Computed values

r2SCAN predicts that PtSr2 in Pnnm has a mean net atomic charge of Sr from Bader analysis of 1.17 e and a mean net atomic charge of Pt from Bader analysis of -2.33 e.

r²SCAN+rVV10 predicts that Ag5LaTe4 in Immm has a mean net atomic charge of Ag from Bader analysis of 0.17 e, a mean net atomic charge of La from Bader analysis of 1.71 e and a mean net atomic charge of Te from Bader analysis of -0.64 e.

r²SCAN+rVV10 gives C18H16 in C2/c a mean net atomic charge of C from Bader analysis of -0.03 e and a mean net atomic charge of H from Bader analysis of 0.03 e.

r2SCAN gives IrLa3Pd2 in Cmmm a mean net atomic charge of La from Bader analysis of 1.40 e, a mean net atomic charge of Ir from Bader analysis of -1.74 e and a mean net atomic charge of Pd from Bader analysis of -1.23 e.

r2SCAN predicts that γ′-tetracobalt nitride has a mean net atomic charge of Co from Bader analysis of 0.34 e and a mean net atomic charge of N from Bader analysis of -1.38 e.

r²SCAN+U gives BaNiO5Sm2 in Immm a mean net atomic charge of Ba from Bader analysis of 1.56 e, a mean net atomic charge of Sm from Bader analysis of 2.12 e, a mean net atomic charge of Ni from Bader analysis of 1.25 e and a mean net atomic charge of O from Bader analysis of -1.41 e.

r²SCAN+rVV10 predicts that C15H11AsOS2 in Cc has a mean net atomic charge of C from Bader analysis of -0.08 e, a mean net atomic charge of H from Bader analysis of 0.07 e, a mean net atomic charge of As from Bader analysis of 0.95 e, a mean net atomic charge of O from Bader analysis of -1.17 e and a mean net atomic charge of S from Bader analysis of 0.28 e.

r²SCAN+U predicts that Cr2MoO6 in P42/mnm has a mean net atomic charge of Cr from Bader analysis of 1.93 e, a mean net atomic charge of Mo from Bader analysis of 2.94 e and a mean net atomic charge of O from Bader analysis of -1.13 e.

r2SCAN gives NbTe4Zr4 in I4/m a mean net atomic charge of Zr from Bader analysis of 1.22 e, a mean net atomic charge of Nb from Bader analysis of -0.02 e and a mean net atomic charge of Te from Bader analysis of -1.22 e.

r²SCAN+rVV10 predicts that K2Cu2Cl7 in P-1 has a mean net atomic charge of K from Bader analysis of 0.87 e, a mean net atomic charge of Cu from Bader analysis of 1.01 e and a mean net atomic charge of Cl from Bader analysis of -0.54 e.

r2SCAN gives Au5BiGa in P4/mmm a mean net atomic charge of Au from Bader analysis of -0.28 e, a mean net atomic charge of Ga from Bader analysis of 0.72 e and a mean net atomic charge of Bi from Bader analysis of 0.66 e.

r2SCAN predicts that MgNiSi in P4/nmm has a mean net atomic charge of Mg from Bader analysis of 1.59 e, a mean net atomic charge of Ni from Bader analysis of -0.71 e and a mean net atomic charge of Si from Bader analysis of -0.88 e.